Compound	Symmetry	System	Theory	Remark	Anisotropic component (A∥ − A_iso)/2 of the ⁹¹Zr hyperfine tensor [MHz]
monoclinic ZrO2	P21/c	C on O's site, charge +2, spin 1, on the O site with 3 Zr at a mean 2.09 Å, about C1 symmetry, nucleus: Zr with 6 O at 2.03 to 2.32 Å and 1 C at 2.44 Å, 2.44 Å from the atom with the most spin	hybrid DFT (HSE06)	this charge is never the stable one; the ground state is unsure; the isotropic part lacks core polarization	-5.42
hafnium zirconate	Pc, no. 7	F substitutional on O paired with the H interstitial, polar orthorhombic phase, Hf and Zr in alternate (001) planes, charge +1, spin 1/2, on the O site with 1 Hf and 2 Zr at a mean 2.11 Å, about C1 symmetry, nucleus: Zr with 6 O at 2.10 to 2.40 Å and 1 F at 2.20 Å, with the most spin	r²SCAN on HSE06 geometries	hardly checked against measurements for such a metal; this charge is never the stable one; the orbital term is left out, and may be large; the isotropic part lacks core polarization; in a test radical the isotropic part was over 25% off the all-electron value	-10.7
zircon-type ZrSiO4	-	Zr monovacancy, charge -3, spin 1/2, about Cs symmetry, nucleus: Zr with 8 O at 2.10 to 2.31 Å, 4.22 Å from the atom with the most spin	DD-PBE0 on HSE06 geometries	this charge is never the stable one; the state is in doubt; the isotropic part lacks core polarization	-0.14
diamond cubic Si	Fd-3m	interstitial Zr, charge +2, spin 1, about C3v symmetry, nucleus: Zr with 10 Si at 2.52 to 2.85 Å, part of the defect and with the most spin	PBEsol on HSE06 geometries	hardly checked against measurements for such a metal; the orbital term is left out, and may be large; the isotropic part lacks core polarization	1.85